Calculated properties

| Formula | Space group | System | Functional | Work function [eV] |
|---|---|---|---|---|
| Pd2SnBi | Pmmn, orthorhombic | (001) facet | r²SCAN+rVV10 | 4.39 |